Computed values

GGA-PBEsol predicts that SnGe4O9 (C2) has an E_f of -1.62 eV atom⁻¹.
SevenNet-0 (machine-learned potential) gives TaW2CN2 (Cm, no. 8) a wavenumber of the lowest-lying optical phonon at the Brillouin zone centre (negative if imaginary) of 97.37 cm-1.
HISS gives Ca5MgLa4 (P2/m, no. 10) a density of electronic states g(E) within roughly 0.4 eV on either side of the Fermi level of 0.960 states/eV per atom.
r2SCAN+SOC gives In2LuAlSe6 (R3, no. 146) a volume of 24.7 Å3/atom.
HSE06 predicts that ScCu4Cd (F-43m) (on the lattice of ScCu4In) has a theoretical band-gap energy of 0.00 eV.
HSE06 gives Li2GaVO4 (I-4, no. 82) an E_f of -2.25 eV atom⁻¹.
LDA predicts that Ca2MgO3 (P-3m1) has a stiffness matrix element C13 of 78.76 GPa, a stiffness matrix element C33 of 273.9 GPa, a stiffness matrix element C44 of 97.27 GPa, a ν (Hill average) of 0.236, a v_L (polycrystal) of 8.483 km/s and a transverse acoustic velocity v_T in polycrystalline form of 4.985 km/s.
r²SCAN predicts that Cd3HgSTe3 (Pm, no. 6) (pressure: 6 GPa) (remark: without LO-TO splitting) has a highest phonon wavenumber at q = 0 (without LO–TO splitting) of 288 cm-1.
GGA-PBEsol predicts that ordered Hf2.5Zr0.5C (C2/m, no. 12) has a bulk modulus B_0 of 138 GPa.
GGA-PBEsol gives SrGaH5 (F-43m, no. 216) (remark: without LO-TO splitting) a highest phonon wavenumber at q = 0 (without LO–TO splitting) of 1795 cm-1.
OFR2 predicts that Ti5Mo (Cmmm, no. 65) has a volume of 16.6 Å3/atom.
GGA-PBEsol predicts that L21 LaAg2In has a density of electronic states g(E) within roughly 0.4 eV on either side of the Fermi level of 0.460 states/eV per atom.
HSE06 gives SrPbTe2 (R-3m, no. 166) (remark: doubtful: it includes the strain energy of another functional's geometry) an E_f of -1.19 eV atom⁻¹.
GGA-PBEsol gives Ti2CuNi3Al2 (P-4m2, no. 115) a wavenumber of the lowest-lying optical phonon at the Brillouin zone centre (negative if imaginary) of 89.51 cm-1, a ρ_ab (phonon-limited, 300 K) of 43.51 μΩ-cm, a c-axis electron-phonon resistivity at room temperature of 42.48 μΩ-cm, an e-ph coupling constant of 0.495 and a mean free path of electrons at room temperature of 2.919 nm.
SevenNet-l3i5 (machine-learned potential) gives Ca3Ga3Si2NbO14 (P321, no. 150) an E_f of -2.60 eV atom⁻¹.
HSE06 predicts that Ba2YSbO6 (R-3, no. 148) (remark: doubtful) has a harmonic mean of the directional hole effective masses of 1.346 mₑ.